Computed values

HSE06 with spin–orbit coupling run on tetragonal ordered Mg0.5Zn0.5S (P-4m2), n-type carriers finished: Seebeck coefficient at 300 K (doping 1e+18 per cm³) = -307 μV/K, Seebeck coefficient at 300 K (doping 1e+19 per cm³) = -131 μV/K, Seebeck coefficient at 300 K (doping 1e+20 per cm³) = -35 μV/K
r²SCAN with spin–orbit coupling run on monoclinic ordered Bi2Se2.5S0.5 (C2/m), n-type carriers (remark: The undoped crystal's own electrons and holes change the coefficient by 10 μV/K or more up to 10¹⁹ per cm³ at 300 K, up to 10²⁰ at 600 K and up to 10²⁰ at 900 K, and the second set's often at heavier doping and lower temperature too. Those values hang on the overlap, and on giving electrons and holes the same relaxation time. r2SCAN can close a real gap. HSE06 gives these bands a gap of 0.07 eV) finished: Seebeck coefficient at 300 K (doping 1e+18 per cm³) = -27 μV/K, Seebeck coefficient at 300 K (doping 1e+19 per cm³) = -43 μV/K, Seebeck coefficient at 300 K (doping 1e+20 per cm³) = -78 μV/K, Seebeck coefficient at 300 K (doping 1e+21 per cm³) = -19 μV/K